Simulation summary

## V₄GaGe in P4/mmm, tetragonal
DFT (PBEsol) results
density of states within about 0.2 eV of the Fermi level: 0.766 states/eV per atom